Computed values

We ran RPBE at r2SCAN's lattice on O_Si in diamond cubic Si (Fd3̄m) (q = 0, C2v) and found that its mean bond length d_O–Si from the defect O to its 2 nearest Si atoms (64-atom host supercell, 1×1×1 k-mesh) is 1.719 angstrom. When the O_C-Si_C complex in 4H-SiC (4H polytype, 0 charge state, C1 symmetry) is calculated with HSE06 at r2SCAN's lattice, the average distance between the defect O atom and 2 neighboring Si atoms is 1.665 angstrom.